DFT results

Calculations on hexagonal Ti3Ir2PdAl3 (No. 189) with TM yield an average volume per atom of 15.1 Å³/atom. With r²SCAN, we obtain for Cd3AsBr2Cl (Pm) (on the lattice of Cd3SbBr2Cl) (remark: without LO-TO splitting) a highest Γ-point phonon frequency of 233 cm^-1.